[r2SCAN] monoclinic Au3 Mg1 Zn1 (P21/m, no. 11): interband ε2 (0.5 eV) = 89, interband ε2 (0.75 eV) = 53, interband ε2 (1 eV) = 38, interband ε2 (1.25 eV) = 29, interband ε2 (1.5 eV) = 21, interband ε2 (2 eV) = 10